Calculated properties

G0W0@ωB97X-D3(BJ)//ωB97X-D3(BJ) gives gaseous As(tBu)Cl2 (name: (tert-butyl)dichloroarsine) (remark: not checked against measurements) a BE of occupied level 15 (levels counted from the highest, degeneracies grouped) of 22.8 eV, a BE of occupied level 16 (levels counted from the highest, degeneracies grouped) of 24.7 eV, a BE of occupied level 17 (levels counted from the highest, degeneracies grouped) of 25.4 eV and a BE of occupied level 18 (levels counted from the highest, degeneracies grouped) of 26.3 eV.
G0W0@ωB97X-D3(BJ)//ωB97X-D3(BJ) predicts that gaseous Htriaz (name: 1,3-diisopropyltriazene) (remark: not checked against measurements) has a BE of occupied level 15 (levels counted from the highest, degeneracies grouped) of 20.1 eV, a BE of occupied level 16 (levels counted from the highest, degeneracies grouped) of 21.1 eV, a BE of occupied level 17 (levels counted from the highest, degeneracies grouped) of 22.4 eV, a BE of occupied level 18 (levels counted from the highest, degeneracies grouped) of 24.4 eV, a BE of occupied level 19 (levels counted from the highest, degeneracies grouped) of 25.4 eV and a BE of occupied level 20 (levels counted from the highest, degeneracies grouped) of 28.0 eV.